The band of the O-H stretch of weakly hydrogen-bonded OH bonded to Si (the higher in wavenumber of 2 such; one mode per cell) at the reacting site before the step Hf-O-H* + TiCl4 → Hf-O-TiCl3* + HCl (earlier: HfCl4 binds at O-H and loses Cl as HCl, then H2O replaces the grafted group's Cl with OH, releasing HCl (three times)) on OH-terminated α-cristobalite SiO2(101) with 4.9 single Si-OH groups per nm² (A_cell = 1.6 nm²) was studied in rev-vdW-DF2 (remark: such values missed their lab check in r2SCAN+rVV10), where its harmonic frequency equals 3637 cm^-1.

The band of the antisymmetric Si-N stretch of NH2 bonded to two Si (one mode per cell) at the reacting site before the step N-MoF5* + NH3 → N-MoF4(NH2)* + HF (earlier: MoF6 binds at N-H and loses F as HF; one surface proton had also moved) on β-Si3N4(0001) with 6.0 NH2 and 6.0 NH per nm² (1.5 nm² cell) was studied in rev-vdW-DF2 (remark: such values missed their lab check in r2SCAN+rVV10; less sure, as it couples to atoms that were held), where its harmonic frequency equals 715 cm^-1.